Simulation summary

Within rMS-RPBEl, the (001) surface of Ta6Cr5Mn (space group Immm) (13.0 Å film) (remark: doubtful: it includes the strain energy of another functional's geometry) is found to have a γ_surf of 3.0 J/m2. MoMnAs (space group F-43m) was studied in DFT (PBEsol), where its V/N equals 14 Å^3/atom. Within r2SCAN+D3(BJ), a Se_Cd center in Sr2PbO4-type Cd₂SnO₄ (1 in 8) is found to have a substitutional energy of 4.1 eV. Within hybrid DFT (HSE06), a (110) film of TaPt₅ (about 14 Å thick ({311} on the underlying cubic axes), with Rh for the outermost Pt) is found to have a calculated E_gap of 0.0 eV. Within evGW@r2SCAN, Mg substituting for Li in LiCl2 (space group P-1) (1 in 8) (remark: doubtful) is found to have a calculated max. energy gap near EF of 4.550 eV. The (0001) surface of PtNi2Cu3 (space group R-3m) (18.8 Å film) was studied in DFT (r2SCAN), where its γ_surf equals 1.5 J/m2. Ti₄SiC₂Sb (11-20) (space group P-6m2) (7.8 Å film) was studied in HSE12 (remark: doubtful: it includes the strain energy of another functional's geometry), where its γ_surf equals 2.0 J/m2. Within hybrid DFT (HSE06), a Pb_In center (site 8 of 8) in In₈PAs₆Sb (space group Cm) (1 in 16) is found to have a calculated electronic gap between occupied and empty levels of 0.000 eV. Within SevenNet-0 (machine-learned potential), RuNi₂Cu₂ (space group R-3m) is found to have an elastic stiffness c44 of 42.56 GPa, a Poisson's ratio (Hill) of 0.371, a vL (polycrystal) of 4.889 km/s, a S-wave velocity of the polycrystalline material of 2.217 km/s and a Debye temperature ΘD from the average sound velocity of 324.1 K. Hf₄TiC₂N₃ (010) (space group Immm) (9.0 Å film) was studied in r2SCAN+SOC, where its E_vac − EF equals 2.8 eV. Within WC, MgPb₂SnSe₄ (010) (space group C2/m) (6.3 Å film) is found to have an E_vac − EF of 4.3 eV. A neutral v_Li center in NaLiSiH₆ (space group P312) (72-atom cell, from the pure elements) was studied in DFT (r2SCAN), where its formation energy E_f equals 3.7 eV. Within r2SCAN+SOC, a Ba_Sr center in Sr₂CaInN (space group P4/mmm) (1 in 12) (remark: doubtful: it includes the strain energy of another functional's geometry) is found to have a substitutional energy of 0.3 eV. A Cr_Au center in L12 Au₃Cu (16.7% Cr) was studied in PBEsol+DMFT, where its long-time d-shell moment in the paramagnet (maximum over sites) equals 4.422 Bohr magnetons and its maximum instantaneous local moment of a d shell equals 4.491 Bohr magnetons. Within DFT (PBEsol), Ta₆VFe (100) (space group I4/mmm) (11.2 Å film) is found to have a density of states N(E) averaged over approximately EF ± 0.2 eV of 1.088 states/eV per atom. A neutral Nᵢ center in TiPt₆Ga (space group P4/mmm) (32-atom cell) was studied in r2SCAN+SOC, where its density of states N(E) averaged over approximately EF ± 0.4 eV equals 0.477 states/eV per atom.